Relaxed structures from a DFT study of interstitial O near the interface of amorphous ZrO2 on amorphous Al2O3

They can include metastable forms and reference structures, such as a clean host or a free molecule. Learned potentials proposed many of the starting structures, and made any amorphous part.

A periodic cell (Al104O317Zr80, charge -1, net moment 1 μB), relaxed in HSE06:
501
Lattice="11 11 0 -11 11 0 0 0 23.5601" pbc="T T T"
Al 3.293 7.124 0.072
O 0.708 15.499 0.147
Al 3.289 18.131 0.09
O 0.704 4.507 0.163
Zr 0.019 6.551 0.183
Zr 0.028 17.545 0.178
Zr 1.091 9.454 0.395
Zr 4.616 13.229 0.438
Zr -6.36 13.251 0.425
Zr 1.091 20.461 0.379
O -1.403 3.082 0.52
O 3.751 5.402 0.538
O -3.908 7.236 0.54
O 7.102 7.221 0.527
O -1.392 14.082 0.514
O -8.726 11.146 0.573
O 2.286 11.136 0.589
O 3.74 16.408 0.56
Zr -2.88 12.772 0.777
Zr 8.108 12.805 0.797
Zr -2.986 8.922 1.047
Zr 8.034 8.875 1.017
Zr -6.535 9.989 1.045
Zr 4.452 9.968 1.043
O -0.925 8.271 1.061
O -0.93 19.265 1.053
O 1.661 7.549 1.263
O 1.63 18.561 1.282
O 4.362 7.75 1.432
O -6.637 7.761 1.441
O -2.417 10.922 1.357
O 8.544 10.946 1.408
O -3.59 4.974 1.608
O -3.584 15.973 1.614
O 0.848 1.956 1.681
O 6.295 9.774 1.708
O 0.851 12.94 1.675
O -4.709 9.812 1.751
Zr -5.666 5.788 1.915
Zr 5.342 5.773 1.906
O 4.346 12.048 2.004
O -6.694 12.062 1.981
O -6.013 14.655 2.019
O 4.983 14.66 2.019
O -0.793 5.842 2.117
O -0.773 16.846 2.111
Zr -0.005 3.82 2.19
Zr -0.014 14.806 2.157
O 0.728 9.809 2.384
O 0.724 20.817 2.371
O -4.095 12.588 2.465
O 6.961 12.641 2.607
O 3.297 9.838 2.704
O -7.709 9.86 2.68
Zr -8.945 11.583 2.762
Zr 2.064 11.583 2.766
O 1.588 4.328 3.126
Zr -0.416 8.087 3.08
O -2.532 8.946 3.115
O 8.489 8.943 3.093
O 1.579 15.318 3.101
Zr -0.345 19.053 3.055
Zr 2.942 7.892 3.236
Zr 7.422 10.773 3.324
Zr 2.985 18.937 3.281
Zr -2.733 5.342 3.402
O 3.906 6.099 3.368
O -4.359 6.69 3.403
O 6.644 6.695 3.379
Zr -3.611 10.806 3.448
Zr -2.724 16.344 3.419
O 3.921 17.142 3.394
O -1.532 3.586 3.579
Zr -5.814 13.336 3.573
Zr 5.15 13.407 3.619
O -1.52 14.602 3.564
O 1.201 7.135 3.914
O 1.267 18.062 3.919
O -1.908 11.734 4.11
O -7.719 12.558 4.111
O 3.26 12.62 4.102
O -4.053 14.911 4.215
O 8.959 11.669 4.32
O 6.952 14.966 4.253
O -1.647 6.95 4.4
O -1.591 17.966 4.38
O -4.962 9.56 4.463
O 6.13 9.651 4.476
O -10.039 11.72 4.47
O 0.97 11.723 4.467
Zr 2.726 4.917 4.636
Zr 2.634 15.999 4.612
O 4.393 14.944 4.716
O -6.557 14.831 4.752
Zr -3.569 7.985 4.884
Zr 7.486 7.953 4.883
O -4.428 12.357 4.942
O -0.046 19.969 4.941
O -0.17 8.961 4.995
Zr -2.644 13.476 4.981
O 3.48 8.358 5.129
Zr 8.319 13.512 5.051
O -7.541 8.458 5.15
O 6.381 12.592 5.233
Zr -0.648 10.848 5.519
O -2.585 9.747 5.646
Zr 10.409 10.812 5.558
O 1.812 3.368 5.663
O 1.814 14.412 5.671
O -3.438 16.976 5.679
O -3.529 6.039 5.781
O 8.597 9.491 5.752
Zr -8.666 12.39 5.97
Zr 2.299 12.405 5.962
Zr -5.1 15.71 6.007
Zr 5.795 15.791 6.036
O 1.621 5.896 6.126
Zr -0.088 7.142 6.062
Zr 4.783 9.47 6.111
Zr -0.068 18.161 6.069
Zr -6.23 9.502 6.204
O 1.634 16.96 6.188
O -0.961 1.978 6.292
O -0.788 5.18 6.314
O 4.102 11.415 6.256
O -6.828 11.485 6.329
O -1.056 12.871 6.275
O -0.746 16.184 6.276
O 4.196 5.885 6.38
O 4.18 16.965 6.509
O 6.489 8.341 6.635
O -3.234 3.499 6.726
O -4.501 8.385 6.679
O -3.255 14.483 6.667
O -9.727 10.879 6.79
O 1.242 10.873 6.776
Zr 0.747 4.121 7.216
O 4.823 14.296 7.221
Zr 0.779 15.161 7.25
O -6.017 14.335 7.306
O 1.139 8.074 7.427
Zr 5.718 12.458 7.395
Zr -2.513 5.292 7.532
Zr -2.423 16.208 7.547
O 1.088 19.123 7.469
Zr 2.941 6.888 7.557
Zr 7.793 9.746 7.575
Zr -3.221 9.782 7.597
O -1.127 10.467 7.584
O 9.918 10.523 7.619
O 7.763 11.843 7.601
O -1.569 7.307 7.655
Zr -5.34 12.458 7.719
Zr 2.887 17.955 7.74
O -1.557 18.22 7.711
O -3.276 11.88 7.802
O 1.627 2.355 7.934
O 3.784 8.726 7.932
O 5.795 10.398 7.866
O 1.55 13.321 7.912
O -4.587 5.258 8.022
O -7.255 8.793 8.01
O -5.208 10.376 7.996
O -4.475 16.367 7.966
Zr -1.468 1.654 8.251
Zr -1.455 12.651 8.294
Zr 0.694 9.861 8.423
O -0.953 14.718 8.361
O -0.957 3.757 8.463
O 1.643 5.441 8.523
Zr 0.736 20.899 8.488
O 1.565 16.476 8.572
O 3.946 12.016 8.82
O -7.004 12.053 8.912
Zr 5.053 15.231 9.072
O 6.135 13.429 9.21
Zr -5.734 15.381 9.157
O 4.079 6.13 9.396
O 8.37 9.265 9.445
O -4.846 13.52 9.418
O -0.003 0.815 9.541
O -2.68 9.246 9.48
Zr 4.308 10.085 9.471
O -0.049 11.699 9.523
O 4.094 17.095 9.466
O -2.432 5.615 9.556
O -2.344 16.494 9.617
Zr -6.695 10.13 9.669
O 2.169 10.378 9.757
O -8.828 10.507 9.794
Zr -8.808 12.777 9.825
Zr 2.304 12.822 9.758
O 3.146 14.682 9.828
O 3.389 3.608 9.894
Zr -1.567 7.464 9.927
Zr -1.536 18.418 9.88
O 0.079 8.671 10.033
O -2.094 2.196 10.132
O 5.752 8.514 10.122
O 0.008 19.763 10.056
O -5.287 8.595 10.231
O -1.985 13.272 10.199
O 2.248 18.449 10.261
Zr 2.244 5.254 10.429
O 0.934 3.689 10.63
Zr -1.441 4.094 10.623
O 2.31 7.322 10.606
O 5.883 10.962 10.569
Zr 2 16.43 10.557
O 0.745 14.745 10.679
O -5.17 11.107 10.756
Zr -1.336 15.102 10.774
O -0.25 17.151 11.039
O -0.439 6.026 11.104
Zr -6.568 7.304 11.102
Zr 4.449 7.398 11.092
Zr 5.716 12.874 11.118
O 5.571 15.012 11.096
Zr 7.285 9.612 11.155
Zr -3.764 9.685 11.2
O -5.316 15.302 11.175
Zr -5.576 13.125 11.272
O 3.683 9.25 11.402
O -7.428 12.399 11.417
O 3.799 12.564 11.413
Zr -0.834 0.906 11.482
Zr 1.582 9.017 11.54
O -7.421 9.128 11.482
Zr -0.771 11.841 11.472
O -2.719 18.736 11.466
O -2.561 7.885 11.61
Zr 1.468 19.91 11.631
O 1.377 12.444 11.688
O 1.214 1.438 11.822
O -2.664 11.245 11.94
O 8.207 11.347 11.933
O -2.813 4.461 12.128
O -0.819 2.83 12.245
O -4.863 6.561 12.199
O 3.218 16.973 12.192
Al -4.528 4.831 12.307
O 3.441 5.727 12.264
O -0.009 10.115 12.302
O -0.09 21.128 12.295
Al 0.897 3.203 12.373
O 5.901 6.691 12.386
O -0.737 13.614 12.401
Al 0.935 14.163 12.393
O -1.887 15.867 12.621
Al -5.774 16.037 12.822
Al -0.26 6.274 12.852
Al -8.315 12.154 12.943
Al 2.794 12.201 12.869
O -4.384 12.97 12.859
Al -0.476 17.193 12.895
O 1.081 7.462 13.029
O 6.482 13.077 12.978
O 1.03 18.436 13.013
Al -3.478 7.36 13.098
O 6.953 9.139 13.106
Al -3.539 18.364 13.079
O 0.792 4.849 13.197
O -4.094 9.1 13.151
O -6.319 14.193 13.235
O 0.8 15.829 13.187
O 2.136 10.428 13.387
O -8.933 10.422 13.453
O 2.272 13.865 13.541
O 2.206 2.872 13.562
Al -2.887 12.172 13.568
Al 8.098 12.294 13.558
O -1.91 6.289 13.683
Al 2.558 6.578 13.695
O -6.78 11.583 13.803
O 4.261 11.602 13.794
O 9.838 11.778 13.831
Al 2.593 17.588 13.776
O -1.96 17.957 13.918
O 3.539 8.076 14.044
O -1.214 11.601 13.966
O -4.375 15.561 14.018
Al -2.621 4.537 14.14
O -4.405 4.578 14.064
Al 0.336 10.623 14.085
Al 0.297 21.66 14.072
O -7.508 8.137 14.151
Al -2.649 15.361 14.171
Al -5.445 12.61 14.295
Al -7.423 9.977 14.449
Al 3.595 9.976 14.407
Al 5.628 12.466 14.417
O -2.353 2.808 14.459
O 4.531 5.656 14.544
O -2.396 13.669 14.505
O -4.082 11.419 14.72
O 7.017 11.388 14.737
O 4.373 16.78 14.655
Al 6.833 9.575 14.833
Al -4.201 9.654 14.842
Al 1.551 15.073 14.832
Al 1.568 4.066 14.863
O -4.236 7.309 14.888
O 6.692 7.404 14.893
O 0.879 12.162 15.041
O 0.861 1.182 15.097
Al -0.768 2.121 15.09
Al 4.879 7.406 15.075
Al -0.767 13.058 15.073
O 2.06 5.797 15.24
Al -6.146 7.45 15.16
Al 5.376 15.54 15.329
O 1.946 16.814 15.276
O -5.863 9.412 15.449
O 5.117 9.455 15.38
O -0.138 9.579 15.418
O -0.154 14.788 15.444
Al -5.514 15.425 15.389
O -0.182 20.634 15.422
O -0.147 3.834 15.457
O 5.227 13.715 15.622
O -5.688 13.659 15.735
Al -2.618 18.246 15.748
O 8.246 9.146 15.807
O -2.785 9.169 15.813
O 3.091 10.799 15.934
O -2.505 16.151 15.863
O -2.565 5.172 15.967
O -7.882 10.819 15.977
Al -2.808 7.3 16.065
O 2.413 3.164 16.181
Al -8.807 12.323 16.237
Al 2.191 12.322 16.202
O 2.392 14.165 16.164
O -1.034 7.054 16.39
O -0.932 18.02 16.401
Al -1.684 10.408 16.546
Al 9.312 10.384 16.545
O -1.28 12.203 16.547
O 9.642 12.201 16.486
Al -0.746 5.179 16.607
Al -0.692 16.158 16.59
O 4.283 7.192 16.738
Al 0.055 8.415 16.715
Al 0.068 19.433 16.704
O -6.756 7.242 16.834
Al 2.356 6.24 16.985
Al 2.331 17.237 17.004
Al 4.336 10.242 17.147
O -5.128 15.879 17.077
O 5.84 15.852 17.064
Al -6.682 10.275 17.225
O 1.642 7.888 17.349
Al 5.519 13.313 17.392
O 1.628 18.889 17.375
Al -3.379 4.655 17.499
O 0.759 5.482 17.503
Al -5.395 13.289 17.473
O 7.25 13.825 17.548
Al -3.324 15.839 17.513
O 0.777 16.433 17.545
O -3.553 17.964 17.542
O -3.676 7.107 17.636
O 5.358 11.616 17.62
O -3.698 13.883 17.625
Al 8.527 12.641 17.742
Al 5.677 7.475 17.828
O -0.671 9.659 17.82
O -2.98 11.009 17.788
O 8.02 10.973 17.785
O -5.613 11.603 17.757
Al -2.428 12.68 17.759
O -0.649 20.681 17.826
O -8.495 12.518 17.943
O 2.485 12.515 17.916
Al 2.561 3.353 17.975
Al -5.431 7.536 17.957
O 5.544 9.202 18.023
Al 2.504 14.361 17.963
O -1.387 4.375 18.121
O 3.208 5.122 18.1
O -5.524 9.242 18.149
O -1.428 15.429 18.101
O 3.197 16.107 18.103
O 2.981 10.034 18.378
O -8.067 10.053 18.409
O -6.566 14.112 18.616
O 4.419 14.099 18.607
Al 4.903 15.912 18.65
Al 4.923 4.928 18.652
Al -4.256 10.322 18.784
Al 6.763 10.267 18.764
Al 2.125 8.632 18.886
Al 2.107 19.635 18.906
O 1.166 3.51 19.127
O 1.13 14.497 19.144
Al 0.168 5.007 19.183
O -3.393 5.106 19.237
Al 0.148 16.021 19.216
O -1.878 2.044 19.32
O -5.719 6.534 19.344
O 5.339 6.566 19.284
O -1.81 13.044 19.343
O -3.395 16.126 19.298
Al -3.03 6.993 19.424
Al -0.332 10.343 19.42
Al 2.669 11.476 19.428
Al -3.001 17.978 19.409
Al -0.332 21.362 19.428
Al -8.347 11.489 19.464
O -3.432 8.892 19.611
O 7.581 8.859 19.581
O -1.311 6.904 19.667
O -10.176 11.63 19.743
O 0.845 11.592 19.725
O -1.282 17.896 19.673
Al -2.2 3.829 19.772
O 0.672 8.96 19.844
Al -2.219 14.826 19.759
O 0.666 19.983 19.874
O 1.094 6.213 20.166
O 3.03 7.888 20.169
O 1.107 17.219 20.183
O 3.029 18.904 20.187
O -4.331 11.408 20.288
O 6.653 11.391 20.251
Al 0.962 2.299 20.401
Al 0.959 13.258 20.388
O -8.286 12.984 20.485
O 2.718 12.969 20.464
O -5.71 15.445 20.462
O 5.31 15.412 20.467
Al -0.017 7.531 20.609
O -1.565 10.754 20.577
O 9.415 10.772 20.572
Al -7.064 14.204 20.6
Al 3.938 14.188 20.596
Al -0.006 18.538 20.622
O -0.753 4.207 20.741
O 3.719 10.605 20.741
Al -2.757 12.25 20.686
Al 8.213 12.253 20.687
O -0.781 15.232 20.741
O -7.283 10.622 20.764
Al 2.669 6.287 21.009
O -3.229 14 20.99
O 7.786 14.016 21.02
Al 2.681 17.293 21.021
Al 5.732 6.099 21.139
O -3.778 7.004 21.13
O -3.753 18.014 21.135
Al -5.293 6.082 21.163
Al 7.223 8.75 21.306
Al -3.788 8.75 21.326
O 2.935 4.508 21.356
Al -7.06 8.868 21.398
Al 3.947 8.852 21.381
Al -5.756 11.278 21.45
Al 5.236 11.264 21.441
O 2.955 15.507 21.362
O -5.973 13.228 21.612
O 5.032 13.207 21.611
O -5.374 9.372 21.715
O 5.635 9.368 21.687
Al -4.646 14.463 21.822
Al 6.347 14.457 21.833
O -6.692 6.939 21.942
O 4.316 6.939 21.919
O 0.429 2.402 22.117
O 0.428 13.393 22.1
O 0.047 8.037 22.32
Al -1.512 10.615 22.329
Al 9.481 10.634 22.32
O 0.059 19.045 22.328
O -2.552 12.018 22.462
O 8.415 12.017 22.478
Al -0.673 14.845 22.548
O -4.586 16.08 22.545
Al -0.672 3.849 22.563
O -4.596 5.073 22.562
O -2.652 9.287 22.578
O 8.351 9.297 22.569
O 1.937 6.34 22.668
O 1.942 17.34 22.68
O -1.603 5.492 22.96
O -1.596 16.491 22.964
Al 2.472 4.542 23.128
O -7.903 8.92 23.061
O 3.106 8.917 23.05
O 0.032 10.931 23.077
Al 2.477 15.539 23.131
O 0.007 21.936 23.088
O 5.043 11.338 23.226
O -5.935 11.357 23.23
Al 1.254 1.547 23.513
O 2.755 2.775 23.459
Al -3.272 5.699 23.541
Al 1.241 12.526 23.503
O -4.433 13.717 23.482
O 6.545 13.704 23.507
O 2.748 13.765 23.456
Al -3.263 16.675 23.54

A periodic cell (Al104O317Zr80, charge -2), relaxed in HSE06:
501
Lattice="11 11 0 -11 11 0 0 0 23.5601" pbc="T T T"
Al 3.288 7.126 0.068
O 0.709 15.501 0.144
Al 3.285 18.134 0.09
O 0.702 4.508 0.16
Zr 0.019 6.553 0.179
Zr 0.028 17.547 0.175
Zr 1.089 9.454 0.394
Zr 4.615 13.236 0.439
Zr -6.36 13.253 0.422
Zr 1.089 20.463 0.383
O -1.405 3.084 0.517
O 3.746 5.404 0.533
O -3.904 7.239 0.54
O 7.108 7.229 0.522
O -1.39 14.084 0.513
O -8.728 11.148 0.574
O 2.286 11.137 0.587
O 3.738 16.41 0.556
Zr -2.88 12.774 0.776
Zr 8.105 12.807 0.798
Zr -2.982 8.925 1.048
Zr 8.036 8.88 1.021
Zr -6.537 9.991 1.043
Zr 4.451 9.97 1.036
O -0.921 8.273 1.061
O -0.928 19.266 1.054
O 1.668 7.549 1.248
O -2.413 10.923 1.349
O 1.635 18.561 1.272
O -6.636 7.763 1.438
O 4.364 7.751 1.422
O 8.543 10.949 1.408
O -3.592 4.976 1.612
O -3.584 15.976 1.611
O 0.845 1.958 1.682
O -4.709 9.814 1.746
O 6.293 9.779 1.705
O 0.852 12.941 1.675
Zr -5.669 5.791 1.916
Zr 5.337 5.771 1.901
O -6.697 12.065 1.978
O 4.345 12.053 2.002
O -6.013 14.656 2.01
O 4.98 14.663 2.017
O -0.791 5.848 2.116
O -0.768 16.848 2.108
Zr -0.012 3.825 2.189
Zr -0.014 14.81 2.157
O 0.733 9.803 2.384
O 0.724 20.813 2.374
O -4.1 12.587 2.453
O 6.958 12.643 2.602
O 3.3 9.842 2.695
O -7.709 9.863 2.678
Zr -8.945 11.587 2.766
Zr 2.061 11.581 2.767
O 1.579 4.33 3.126
Zr -0.417 8.076 3.083
O -2.536 8.946 3.113
O 8.483 8.944 3.093
O 1.579 15.32 3.099
Zr -0.345 19.046 3.059
Zr 2.942 7.895 3.227
Zr 7.411 10.774 3.328
Zr 2.986 18.939 3.282
Zr -2.746 5.342 3.415
O 3.902 6.102 3.359
O -4.367 6.691 3.4
O 6.637 6.694 3.374
Zr -3.622 10.806 3.446
Zr -2.733 16.34 3.422
O 3.919 17.141 3.393
O -1.541 3.585 3.575
Zr -5.819 13.339 3.57
Zr 5.146 13.408 3.618
O -1.523 14.601 3.561
O 1.207 7.128 3.895
O 1.268 18.058 3.91
O -1.912 11.724 4.109
O -7.727 12.572 4.106
O 3.256 12.616 4.102
O -4.058 14.905 4.208
O 8.956 11.662 4.313
O 6.939 14.96 4.25
O -1.653 6.948 4.4
O -1.597 17.96 4.376
O -4.962 9.555 4.463
O 6.123 9.644 4.474
O -10.039 11.715 4.474
O 0.966 11.716 4.466
Zr 2.714 4.927 4.637
Zr 2.627 16.003 4.616
O -6.561 14.846 4.73
O 4.384 14.94 4.716
Zr -3.578 7.99 4.889
Zr 7.478 7.951 4.881
O -4.428 12.351 4.922
O -0.052 19.961 4.944
O -0.168 8.951 4.996
Zr -2.646 13.469 4.978
Zr 8.312 13.504 5.048
O 3.476 8.364 5.114
O -7.546 8.453 5.146
O 6.378 12.575 5.218
Zr -0.653 10.839 5.524
Zr 10.405 10.807 5.558
O 1.819 3.371 5.661
O -2.583 9.736 5.654
O 1.802 14.412 5.663
O -3.445 16.97 5.671
O -3.538 6.031 5.772
O 8.589 9.484 5.75
Zr -8.667 12.386 5.98
Zr 2.293 12.403 5.964
Zr -5.111 15.707 5.999
Zr 5.784 15.787 6.038
O 1.604 5.901 6.127
Zr -0.11 7.141 6.079
Zr 4.775 9.461 6.116
Zr -0.083 18.156 6.08
Zr -6.245 9.494 6.225
O 1.623 16.959 6.191
O -0.976 1.97 6.282
O -0.804 5.172 6.301
O 4.097 11.408 6.256
O -6.831 11.471 6.297
O -1.061 12.861 6.271
O -0.755 16.18 6.278
O 4.178 5.879 6.383
O 4.169 16.96 6.508
O 6.482 8.332 6.633
O -3.249 3.491 6.72
O -4.506 8.381 6.683
O -3.258 14.478 6.658
O -9.735 10.873 6.793
O 1.234 10.872 6.777
Zr 0.735 4.117 7.21
O 4.815 14.286 7.221
O -6.035 14.319 7.272
Zr 0.776 15.157 7.252
O 1.129 8.073 7.436
Zr 5.708 12.445 7.398
Zr -2.52 5.282 7.532
Zr -2.434 16.196 7.548
O 1.074 19.114 7.476
Zr 2.922 6.878 7.573
O -1.574 7.296 7.649
Zr 7.789 9.736 7.577
Zr -3.236 9.784 7.605
O -1.133 10.464 7.592
O 9.907 10.512 7.612
O 7.753 11.832 7.594
Zr -5.358 12.454 7.736
O -1.571 18.215 7.711
O -3.284 11.88 7.804
Zr 2.88 17.957 7.752
O 1.592 2.352 7.921
O 3.777 8.718 7.929
O 5.791 10.384 7.869
O 1.569 13.323 7.905
O -4.596 5.25 8.02
O -7.269 8.79 8.009
O -5.221 10.375 7.998
O -4.487 16.352 7.957
Zr -1.481 1.649 8.247
Zr -1.461 12.643 8.293
O -0.98 3.756 8.449
Zr 0.693 9.858 8.433
O -0.955 14.705 8.353
O 1.616 5.432 8.522
Zr 0.728 20.89 8.493
O 1.559 16.468 8.577
O -7.062 12.034 8.847
O 3.946 11.995 8.822
Zr 5.044 15.222 9.075
Zr -5.777 15.372 9.132
O 6.128 13.418 9.205
O 4.048 6.124 9.38
O 8.362 9.252 9.449
O -4.904 13.521 9.416
O -0.023 0.801 9.527
O -2.703 9.234 9.476
Zr 4.309 10.059 9.483
O -0.026 11.71 9.511
O 4.091 17.087 9.463
O -2.441 5.615 9.554
O -2.34 16.48 9.613
Zr -6.7 10.169 9.722
O 2.174 10.363 9.767
O -8.853 10.482 9.81
Zr -8.816 12.772 9.82
Zr 2.313 12.813 9.755
O 3.142 14.676 9.837
O 3.337 3.606 9.91
Zr -1.585 7.467 9.942
Zr -1.546 18.406 9.887
O 0.059 8.686 10.039
O -2.117 2.194 10.115
O 5.749 8.49 10.126
O -0.008 19.758 10.063
O -5.306 8.603 10.224
O -1.986 13.259 10.194
O 2.243 18.449 10.25
Zr 2.197 5.258 10.446
O 0.86 3.716 10.633
Zr -1.445 4.088 10.614
O 2.291 7.322 10.58
O 5.883 10.946 10.572
Zr 1.989 16.435 10.566
O 0.736 14.745 10.682
O -5.164 11.123 10.751
Zr -1.343 15.087 10.784
O -0.252 17.15 11.042
O -0.45 6.048 11.105
Zr -6.569 7.307 11.092
Zr 4.452 7.354 11.097
Zr 5.732 12.863 11.115
O 5.583 15.006 11.09
O -5.318 15.362 11.112
Zr 7.278 9.59 11.164
Zr -3.777 9.703 11.208
Zr -5.58 13.205 11.346
O 3.689 9.216 11.41
O -7.418 12.326 11.355
O 3.815 12.56 11.412
Zr -0.832 0.885 11.472
Zr 1.587 9.003 11.547
O -7.428 9.124 11.498
Zr -0.751 11.825 11.461
O -2.738 18.709 11.47
O -2.577 7.89 11.62
Zr 1.468 19.92 11.63
O 1.394 12.445 11.684
O 1.22 1.454 11.771
O -2.598 11.177 11.935
O 8.212 11.326 11.935
O -2.806 4.473 12.13
O -0.862 2.798 12.229
O -4.869 6.565 12.194
O 3.215 16.98 12.192
Al -4.522 4.838 12.3
O 3.399 5.723 12.256
O 0.014 10.115 12.314
O -0.078 21.132 12.306
Al 0.843 3.195 12.376
O 5.868 6.653 12.412
O -0.733 13.595 12.397
Al 0.937 14.156 12.393
O -1.878 15.857 12.623
O -4.241 12.946 12.771
Al -5.805 15.922 12.826
Al -0.273 6.283 12.856
Al -8.277 12.205 12.917
Al 2.808 12.203 12.869
Al -0.474 17.189 12.898
O 1.085 7.457 13.029
O 6.498 13.075 12.973
O 1.035 18.437 13.012
Al -3.496 7.374 13.111
O 6.94 9.114 13.11
O -6.309 14.163 13.137
Al -3.568 18.325 13.087
O 0.743 4.842 13.196
O -4.121 9.112 13.162
O 0.798 15.821 13.188
O 2.152 10.435 13.391
O -8.923 10.473 13.458
O 2.28 13.867 13.538
O 2.062 2.816 13.603
Al -2.857 12.174 13.573
Al 8.116 12.296 13.554
O -1.92 6.301 13.692
Al 2.567 6.571 13.705
O -6.741 11.615 13.769
O 4.275 11.607 13.796
O 9.855 11.786 13.831
Al 2.613 17.609 13.781
O -1.972 17.942 13.923
O -1.201 11.596 13.992
Al -2.623 4.541 14.141
O -4.409 4.576 14.056
O 3.534 8.079 14.06
Al 0.35 10.627 14.092
O -4.352 15.598 14.051
Al 0.316 21.678 14.094
O -7.498 8.166 14.151
Al -5.458 12.79 14.164
Al -2.64 15.365 14.184
Al -7.396 10.027 14.429
Al 3.603 9.979 14.411
Al 5.644 12.47 14.415
O -2.351 2.811 14.461
O 4.502 5.651 14.544
O -2.364 13.68 14.523
O 4.372 16.801 14.65
O 7.029 11.384 14.729
O -4.088 11.489 14.712
Al 6.833 9.57 14.832
Al -4.209 9.744 14.832
Al 1.56 15.082 14.827
Al 1.541 4.056 14.862
O -4.241 7.285 14.888
O 6.686 7.397 14.909
O 0.892 12.168 15.045
Al -0.771 2.118 15.111
Al 4.875 7.393 15.071
Al -0.751 13.062 15.089
O 0.823 1.151 15.188
O 2.035 5.794 15.239
Al -6.135 7.476 15.157
Al 5.375 15.556 15.321
O 1.951 16.825 15.273
O 5.121 9.464 15.389
O -0.128 9.579 15.421
Al -5.513 15.452 15.391
O -0.19 20.623 15.415
O -0.162 3.833 15.479
O -5.851 9.433 15.458
O -0.133 14.793 15.459
O 5.233 13.723 15.616
O -5.693 13.697 15.72
O 8.243 9.143 15.809
O -2.798 9.193 15.793
Al -2.615 18.243 15.751
O 3.097 10.806 15.935
O -2.487 16.155 15.883
O -2.569 5.166 15.971
O -7.856 10.853 15.965
Al -2.82 7.322 16.057
O 2.404 3.176 16.189
Al -8.8 12.337 16.242
Al 2.205 12.332 16.2
O 2.41 14.176 16.16
O -1.048 7.062 16.393
O -0.927 18.024 16.407
Al -1.681 10.416 16.536
Al 9.304 10.382 16.545
O 9.597 12.197 16.485
Al -0.757 5.183 16.61
O -1.258 12.208 16.566
Al -0.684 16.162 16.597
O 4.283 7.197 16.738
Al 0.051 8.414 16.716
Al 0.07 19.438 16.702
O -6.755 7.253 16.829
Al 2.344 6.237 16.981
Al 2.339 17.248 17
Al 4.343 10.242 17.142
O -5.123 15.905 17.083
O 5.836 15.859 17.06
Al -6.667 10.291 17.208
O 1.638 7.889 17.348
Al -5.393 13.297 17.442
Al 5.509 13.32 17.386
O 1.63 18.896 17.374
Al -3.386 4.656 17.496
O 0.749 5.49 17.508
Al -3.321 15.841 17.515
O 0.789 16.438 17.548
O -3.68 7.124 17.633
O 5.35 11.624 17.617
O 7.237 13.829 17.557
O -3.694 13.894 17.616
O -3.547 17.976 17.552
Al 8.501 12.632 17.749
Al 5.679 7.475 17.824
O -0.679 9.659 17.819
O -2.978 11.017 17.784
O 8.011 10.96 17.798
O -5.602 11.615 17.765
Al -2.428 12.687 17.755
O -0.647 20.688 17.824
O -8.48 12.528 17.949
O 2.487 12.526 17.915
Al 2.565 3.36 17.975
Al -5.433 7.549 17.955
O 5.542 9.203 18.032
Al 2.506 14.373 17.959
O -1.388 4.38 18.13
O 3.204 5.132 18.106
O -1.41 15.435 18.116
O 3.202 16.119 18.104
O -5.527 9.253 18.152
O 2.981 10.038 18.373
O -8.06 10.063 18.395
Al 4.923 4.935 18.649
O -6.558 14.122 18.608
O 4.417 14.109 18.608
Al 4.906 15.922 18.648
Al -4.26 10.338 18.778
Al 6.762 10.257 18.78
Al 2.126 8.636 18.881
Al 2.114 19.646 18.899
O 1.17 3.514 19.131
O 1.14 14.502 19.148
Al 0.166 5.006 19.184
O -3.399 5.114 19.232
Al 0.155 16.023 19.216
O -1.887 2.046 19.317
O -5.717 6.543 19.342
O 5.341 6.571 19.287
O -1.815 13.051 19.342
O -3.387 16.13 19.3
Al -3.035 7.005 19.417
Al -0.333 10.348 19.414
Al 2.671 11.48 19.421
Al -3.001 17.982 19.413
Al -0.328 21.369 19.425
Al -8.338 11.494 19.457
O -3.434 8.904 19.608
O 7.58 8.858 19.598
O -1.317 6.917 19.669
O -10.17 11.634 19.739
O 0.846 11.596 19.72
O -1.284 17.91 19.682
Al -2.204 3.834 19.768
O 0.673 8.966 19.84
Al -2.211 14.833 19.762
O 0.673 19.992 19.871
O 1.088 6.215 20.166
O 3.028 7.89 20.165
O 1.108 17.225 20.183
O 3.03 18.909 20.183
O -4.328 11.414 20.291
O 6.651 11.393 20.257
Al 0.971 2.3 20.401
Al 0.964 13.26 20.388
O -8.278 12.985 20.486
O 2.722 12.967 20.466
O -5.704 15.447 20.46
O 5.31 15.42 20.467
Al -0.019 7.538 20.606
O -1.561 10.761 20.576
O 9.42 10.778 20.572
Al -7.057 14.207 20.592
Al 3.939 14.191 20.59
Al -0.001 18.548 20.62
O -0.759 4.211 20.742
O 3.722 10.605 20.736
Al -2.756 12.257 20.686
Al 8.212 12.258 20.688
O -0.773 15.235 20.745
O -7.279 10.623 20.759
Al 2.666 6.288 21.002
O -3.221 14.01 20.997
O 7.785 14.022 21.02
Al 2.682 17.297 21.017
Al 5.73 6.101 21.139
O -3.779 7.012 21.125
O -3.752 18.01 21.143
Al -5.291 6.089 21.162
Al 7.222 8.744 21.32
Al -3.787 8.758 21.322
O 2.938 4.509 21.35
Al -7.058 8.872 21.396
Al 3.947 8.853 21.377
Al -5.755 11.281 21.448
Al 5.234 11.269 21.441
O 2.955 15.51 21.358
O -5.97 13.232 21.609
O 5.032 13.213 21.609
O -5.374 9.376 21.717
O 5.634 9.369 21.695
Al -4.643 14.467 21.822
Al 6.346 14.463 21.833
O -6.692 6.943 21.939
O 4.313 6.942 21.916
O 0.431 2.404 22.115
O 0.429 13.393 22.099
O 0.047 8.041 22.317
Al -1.511 10.618 22.328
Al 9.482 10.638 22.32
O 0.061 19.052 22.327
O -2.551 12.021 22.46
O 8.414 12.019 22.478
Al -0.671 14.846 22.549
Al -0.674 3.851 22.56
O -4.594 5.079 22.561
O -2.65 9.29 22.575
O 8.354 9.301 22.571
O -4.594 16.082 22.551
O 1.935 6.338 22.66
O 1.942 17.342 22.674
O -1.604 5.495 22.961
O 3.103 8.921 23.044
O -1.597 16.493 22.963
Al 2.47 4.542 23.122
O -7.903 8.924 23.058
O 0.032 10.933 23.077
Al 2.476 15.543 23.126
O 0.006 21.94 23.091
O 5.041 11.345 23.224
O -5.939 11.36 23.228
Al 1.253 1.55 23.514
O 2.754 2.776 23.457
Al -3.272 5.7 23.547
Al 1.241 12.527 23.503
O -4.432 13.717 23.479
O 6.545 13.709 23.506
O 2.747 13.769 23.455
Al -3.265 16.68 23.537
